Computed values

OFR2 gives rock salt thorium nitride a heat of formation of -1.72 eV/atom. In experiments on it, the formation enthalpy is -93.5 kcal/mol (single crystal, 298 K).